At the HSE06 level, SrScCuTe3 in Cmcm shows a theoretical band gap of 0.98 eV.
At the HSE06 level, Ta4MoC4 in I4/m shows a theoretical band gap of 0.00 eV.
According to BEEF-vdW, the (11-20) face of Sb4Te3 in R-3m (4.3 Å thick layer) has a theoretical band gap of 0.00 eV.
At the HISS level, WRhNi6 in I4/mmm shows a theoretical band gap of 0.00 eV.
At the HSEsol level, the (010) surface of Be2CdSe3 in Fdd2 (11.6 Å film) shows a theoretical band gap of 3.26 eV.
At the OFR2 level, ordered Pb2SnTe1.5Se1.5 in C2/m shows a theoretical band gap of 0.26 eV.
At the HSE06 level, a sheet of gamma-PdCl2 in P21/c (1 layer) shows a theoretical band gap of 2.47 eV.
At the MS-B86bl level, IrRuCo2Ni4Al8 in Fmm2 shows a theoretical band gap of 0.00 eV.